Calculated properties

According to r²SCAN+U, Mn8Li3O16 (Pm) (element: Li) has an average lithium binding energy of 4.33 eV, a mean deinsertion voltage from the starting composition to the Li-free host of 4.33 V, a volume change upon lithium uptake relative to the lithium-free structure of 5.0 % and an energy above competing phases after complete Li removal of 131 meV per atom.

According to DFT-r2SCAN, Ag2IrWO6 (P21/m) has a largest local moment of 0.31 Bohr magnetons, a μ0M of 0.00 T and a FM stabilisation energy against the most favourable competing order of -34 meV per magnetic atom.

According to DFT-r2SCAN, PdIr2Ge (P4/mmm) has an average volume per atom of 14.3 Å³ per atom.

At the DFT-r2SCAN level, PtCs2I4Cl2 (C2/m) shows a shear modulus μ of 4 GPa and an E of 10 GPa.

According to LDA against the same mixture relaxed again, Ca2Si3S (R-3m) (compare: mixture) has an energy above the competing phase assemblage in the local-density approximation of 26 meV per atom.

According to r²SCAN+U, NaAgNi3O8 (R-3m) has a calculated direct gap Eg^dir of 0.28 eV.

At the r²SCAN+rVV10 level, LaMn2SnBi5 (R3m) shows an average volume per atom of 29.4 Å³ per atom.

At the r²SCAN+rVV10 level, FeLa2S4 (P-1) shows a formation energy per atom of -1.90 eV/atom.